First-principles data

[HSE06] tetragonal TlInTe2 (I4/mcm): calculated minimum direct band gap = 1.08 eV
[r2SCAN] tetragonal TiZn2O4: κL along the highest-κ direction at 300 K (r2SCAN, BTE) = 5.17 W/mK
[r2SCAN] Ca3ZnS4 (P-43m): r2SCAN-BTE κl ∥ a at 300 K = 5.53 W/mK, κ_lat,b (300 K, BTE, r2SCAN) = 5.53 W/mK, lattice thermal conductivity along [001] at 300 K obtained by solving the BTE with r2SCAN force constants = 5.53 W/mK, cutoff MFP giving half of the total lattice thermal conductivity at 300 K by the BTE with the r2SCAN meta-GGA = 19.1 nm, lattice contribution to the thermal conductivity at 300 K (directional average, single isotope per element, r2SCAN + BTE) = 5.60 W/mK, four-phonon scattering fraction for heat-carrying modes at 300 K from the Boltzmann transport equation with r2SCAN = 9.0 %
[r2SCAN] ZnFe (P4/mmm): bulk modulus = 139 GPa
[Boltzmann equation in r2SCAN] ordered ZnTe0.5S0.5 (I-42d), temperature: 300: isotropic average of the lattice thermal conductivity tensor at 300 K (Boltzmann transport, r2SCAN meta-GGA) = 14.28 W/mK, lattice thermal conductivity along the least conductive direction at 300 K (BTE, r2SCAN) = 14.18 W/mK, lattice thermal conductivity anisotropy ratio κ_max/κ_min at 300 K (BTE, r2SCAN) = 1.02, ⟨Γ/ω⟩ (phonon BTE, r2SCAN, 300 K) = 1.53 %, Wigner coherence term as a fraction of the total lattice thermal conductivity at 300 K (r2SCAN, Boltzmann transport) = 0.96 %
[Boltzmann equation in r2SCAN+U] yavapaiite-type BaGeP2O8 (C2/m), temperature: 300: average lattice thermal conductivity at 300 K from the Boltzmann transport equation with r2SCAN+U = 3.52 W/mK, lowest directional κL at 300 K (r²SCAN+U) = 2.30 W/mK, lattice thermal conductivity anisotropy κ_max/κ_min at 300 K (r2SCAN+U) = 2.27, r2SCAN+U average phonon linewidth-to-frequency ratio at 300 K = 2.2 %, wave-like tunneling fraction of the lattice thermal conductivity at 300 K from the Boltzmann transport equation with r2SCAN+U = 6.93 %
[r2SCAN+rVV10] Pd2Mo (Immm): atomic volume = 15 Å³ per atom
[r2SCAN] ordered ZrSn0.5Si1.5 (Pmmn): calculated Eg = 0.0 eV
[r2SCAN with independent particles and HSE06's gap] Ga3Na3Te2O12 garnet: Abbe no. = 37.7
[r2SCAN] TiTaN (P4/nmm): magnetic moment = 0.0 μB per atom
[r2SCAN+U] WNiO4(11-1) surface (P2/c): surface energy per unit area = 0.9 J/m^2
[r2SCAN] Nb7RaO9 (P4/mmm): bulk modulus = 214 GPa